Computed values

grain-boundary Co in bcc Nb, S3 (111)[11̄0] symmetric tilt boundary, one solute atom per 0.76 nm²
functional: r²SCAN
remark: not checked against measurements; a lower structure of the clean boundary exists; the host has moments that may be an artifact
solute energy at the fracture surface, left in place after cleavage, relative to substitutional solution in bulk Nb (negative = segregates): -0.43 eV